{"compound": "scandium- and tantalum-codoped Hf0.5Zr0.5O2, space group Pbcn (No. 60), cation-site fractions 6.25% Sc and 6.25% Ta", "system": "zero pressure, one Hf14Zr14Sc2Ta2O64 SQS", "method": "r²SCAN+rVV10", "effective coordination number of tantalum": 5.7, "mean bond distance of Ta to its bonded neighbours [Å]": 1.985, "effective coordination number of oxygen": 2.9, "mean bond distance of O to its bonded neighbours [Å]": 2.079}
{"compound": "perovskite modification of RbTaO3", "system": "stress-free, space group Amm2", "method": "r²SCAN+rVV10", "remark": "not checked against measurements; one mode may be slightly unstable", "Ta effective coordination number": 5.8, "largest Ta displacement magnitude u_max from ideal positions [Å]": 0.09, "largest O displacement magnitude u_max from ideal positions [Å]": 0.01}